{"compound": "orthorhombic Al3 Ta5", "space_group": "Cmmm, No. 65", "system": "silicon substituting for aluminum (next to 4 Al and 8 Ta), site fraction 1/12", "method": "DFT (LDA)", "remark": "doubtful: it includes the strain energy of another functional's geometry", "substitution energy E_sub [eV]": -0.34}
{"compound": "D019 WIr3", "space_group": "P63/mmc", "system": "Pt substituting for W, 1 in 6", "method": "GAM", "remark": "doubtful: it includes the strain energy of another functional's geometry", "substitution energy E_sub [eV]": 1.88}
{"compound": "1T-TiTe2", "system": "selenium substituting for tellurium, site fraction 1/18", "method": "r2SCAN+D3(BJ)", "substitution energy E_sub [eV]": -0.67}
{"compound": "K2NiF4-type Ca2SiO4", "system": "silver substituting for calcium, site fraction 1/10", "method": "DFT-r2SCAN", "substitution energy E_sub [eV]": 7.69}
{"compound": "monoclinic Al4 Ga3 N7", "space_group": "C2/m, No. 12", "system": "mercury substituting for aluminum (site 2 of 2), site fraction 1/16", "method": "mBEEF", "remark": "doubtful: it includes the strain energy of another functional's geometry", "substitution energy E_sub [eV]": 9.00}
{"compound": "trigonal S5 Sn3 Te3 Zr1", "space_group": "P3m1, No. 156", "system": "iodine substituting for sulfur (site 1 of 5), site fraction 1/15", "method": "r2SCAN+SOC", "remark": "doubtful: it includes the strain energy of another functional's geometry", "substitution energy E_sub [eV]": 0.07}
{"compound": "tetragonal Ga4 Nb2 Ti1", "space_group": "I4/mmm, No. 139", "system": "tungsten substituting for titanium, site fraction 1/4", "method": "DFT-HSE06", "substitution energy E_sub [eV]": 2.71}
{"compound": "BeCu2SnSe4", "space_group": "I-4", "system": "Ga substituting for Sn, 1 in 4", "method": "DFT-HSE06", "remark": "doubtful: it includes the strain energy of another functional's geometry", "substitution energy E_sub [eV]": -0.12}
{"compound": "cubic Ba2 O6 Se1 Sr1", "space_group": "Fm-3m, No. 225", "system": "bromine substituting for oxygen, site fraction 1/24", "method": "DFT (LDA)", "remark": "doubtful: it includes the strain energy of another functional's geometry", "substitution energy E_sub [eV]": 4.25}
{"compound": "NbMo3S3Se5", "space_group": "Cm", "system": "Bi substituting for Se (site 3 of 5), 1 in 10", "method": "r2SCAN+D3(BJ)", "substitution energy E_sub [eV]": 2.19}
{"compound": "1T-NbS2", "space_group": "P-3m1, No. 164", "system": "gold substituting for niobium, site fraction 1/9", "method": "OFR2", "remark": "doubtful: it includes the strain energy of another functional's geometry", "substitution energy E_sub [eV]": 4.47}
{"compound": "trigonal ordered W0.5Mo0.5S1.5Se0.5", "space_group": "P-3m1, No. 164", "system": "iodine substituting for selenium, site fraction 1/6", "method": "DFT (LDA)", "remark": "doubtful: it includes the strain energy of another functional's geometry", "substitution energy E_sub [eV]": 1.42}
{"compound": "tetragonal As4 Ca2 Mn1 Pd3", "space_group": "P-4m2, No. 115", "system": "cadmium substituting for calcium, site fraction 1/8", "method": "DFT-PBEsol", "substitution energy E_sub [eV]": 2.94}
{"compound": "Ba2In2O5", "space_group": "Ima2", "system": "Pb substituting for In (6-fold site), 1 in 8", "method": "DFT-r2SCAN", "substitution energy E_sub [eV]": 2.38}
{"compound": "monoclinic O8 Sr2 Zr3", "space_group": "C2/m, No. 12", "system": "scandium substituting for zirconium (site 2 of 2), site fraction 1/6", "method": "DFT-r2SCAN", "substitution energy E_sub [eV]": 2.90}
{"compound": "rhombohedral Co1 La8 Rh3", "space_group": "R-3m, No. 166", "system": "zirconium substituting for lanthanum (next to 3 Rh), site fraction 1/16", "method": "DFT-PBEsol", "substitution energy E_sub [eV]": 0.66}
{"compound": "Hf3Sn2S2Se8", "space_group": "P-3m1", "system": "Ga substituting for Sn, 1 in 6", "method": "rVV10", "substitution energy E_sub [eV]": 0.48}
{"compound": "monoclinic Pd1 Sn4", "space_group": "C2/m, No. 12", "system": "lead substituting for tin (site 3 of 3), site fraction 1/24", "method": "DFT-r2SCAN", "remark": "doubtful: it includes the strain energy of another functional's geometry", "substitution energy E_sub [eV]": 0.01}
{"compound": "monoclinic As2 Ga2 In5 P5", "space_group": "Cm, No. 8", "system": "tin substituting for gallium (next to 4 P), site fraction 1/6", "method": "DFT-PBEsol", "remark": "doubtful", "substitution energy E_sub [eV]": 0.78}
{"compound": "tetragonal Au1 Cr1 Pd2", "space_group": "P4/mmm, No. 123", "system": "lithium substituting for gold, site fraction 1/8", "method": "DFT-r2SCAN", "substitution energy E_sub [eV]": -0.17}
{"compound": "Cu3Au-type PdCu3", "system": "tantalum substituting for palladium, site fraction 1/8", "method": "DFT-r2SCAN", "substitution energy E_sub [eV]": 1.42}
{"compound": "tetragonal Ba7 Bi3 O2", "space_group": "I4/mmm, No. 139", "system": "tin substituting for bismuth (9-fold site), site fraction 1/6", "method": "DFT-HSE06", "remark": "doubtful: it includes the strain energy of another functional's geometry", "substitution energy E_sub [eV]": 0.43}
{"compound": "trigonal Al2 N1 P1", "space_group": "P3m1, No. 156", "system": "oxygen substituting for phosphorus (site 2 of 2), site fraction 1/8", "method": "DFT-r2SCAN", "substitution energy E_sub [eV]": -3.54}
{"compound": "trigonal ordered Hf0.625Zr0.375C", "space_group": "P3m1, No. 156", "system": "tungsten substituting for zirconium (site 2 of 3), site fraction 1/9", "method": "DFT-PBEsol", "substitution energy E_sub [eV]": 1.87}
{"compound": "antiperovskite Ti3AlC", "system": "vanadium substituting for titanium, site fraction 1/24", "method": "DFT-HSE06", "substitution energy E_sub [eV]": 0.78}
{"compound": "orthorhombic Al1 S1 Zr3", "space_group": "Cmcm, No. 63", "system": "hafnium substituting for zirconium (15-fold site), site fraction 1/18", "method": "DFT (LDA)", "remark": "doubtful: it includes the strain energy of another functional's geometry", "substitution energy E_sub [eV]": 0.22}
{"compound": "tetragonal Ni1 Pt1 Rh1 W1", "space_group": "I-4m2, No. 119", "system": "zinc substituting for platinum, site fraction 1/8", "method": "r2SCAN+rVV10", "substitution energy E_sub [eV]": 0.90}
{"compound": "YCo2Ge2", "space_group": "Cmme", "system": "Pd substituting for Co (5-fold site), 1 in 12", "method": "DFT-r2SCAN", "substitution energy E_sub [eV]": -0.81}
{"compound": "tetragonal Rh1 Sn2", "space_group": "I4/mcm, No. 140", "system": "silicon substituting for rhodium, site fraction 1/8", "method": "PET-MAD-S 1.6 (machine-learned potential)", "substitution energy E_sub [eV]": 2.25}
{"compound": "akimotoite (MgSiO3)", "system": "titanium substituting for silicon, site fraction 1/14", "method": "r2SCAN-L", "remark": "doubtful: it includes the strain energy of another functional's geometry", "substitution energy E_sub [eV]": -1.14}
{"compound": "triclinic As1 In6 P1 Sb4", "space_group": "P1, No. 1", "system": "tin substituting for antimony (site 3 of 4), site fraction 1/8", "method": "SevenNet-l3i5+D3(BJ) (machine-learned potential)", "substitution energy E_sub [eV]": 0.36}
{"compound": "kesterite Cu2ZnSnS4", "system": "platinum substituting for zinc, site fraction 1/4", "method": "PET-OMat-S (machine-learned potential)", "substitution energy E_sub [eV]": 2.07}